First-principles data

| Crystal | Symmetry | Case | Functional | Remark | γ_surf [J/m2] |
|---|---|---|---|---|---|
| Ir4Zn5 | I4/mmm | (110)-oriented surface, 16.9 Å film | HSEsol | doubtful: it includes the strain energy of another functional's geometry | 2.70 |
| VCr | Imma | (110) surface, 4.7 Å film | DFT (r2SCAN) | - | 3.36 |
| Sc4Zr5 | I4/mmm | (110)-oriented surface, 13.5 Å film | hybrid DFT (HSE06) | doubtful: it includes the strain energy of another functional's geometry | 1.12 |
| Nb4VC5 | C2/m | (110)-oriented surface, 8.8 Å film | r2SCAN+SOC | doubtful: it includes the strain energy of another functional's geometry | 3.19 |